DFT results

Formula	Space group	System	Functional	Result
brannerite-type V2MnO6	-	-	PBEsol+SOC	net magnetic moment μ 0.56 Bohr magnetons per atom
Al2GeSe	I-42d	constrained to the Al2GeS lattice	HSE	calculated band gap 1.64 eV
WTa3	Pm-3n	-	DFT-LDA	atomic volume 17.1 A^3/atom
GaBiSO6	P312	-	GGA-PBEsol	bulk modulus 165 GPa